Task: estimate the r2SCAN+rVV10 result for h-BN-like GaN with 33.3% Lu substitution on the cation sublattice, layers constrained to be planar (pinned to the wurtzite polymorph's (0001) surface mesh, biaxial in-plane strain of +2%, cation disorder from a single Ga₃₂Lu₁₆N₄₈ SQS) (remark: not checked against measurements).
Answer: energy relative to the wurtzite film 250.0 meV per formula unit

Task: estimate the HSE06 on r2SCAN+rVV10 geometries result for Zn-Hf co-doped h-BN-like AlN (16.7% Zn, 16.7% Hf of cation sites), constrained to be planar (pinned to the wurtzite polymorph's (0001) surface mesh, biaxial in-plane strain of +1%, cation disorder from a single Al₃₂Zn₈Hf₈N₄₈ SQS) (remark: not checked against measurements).
Answer: energy relative to the wurtzite film 261.0 meV per formula unit